First-principles data

## ordered Hf₀.₅Ti₀.₅O₂ (Pc, monoclinic)
PET-OMat-S (machine-learned potential) results
volume: 11.0 Å³ per atom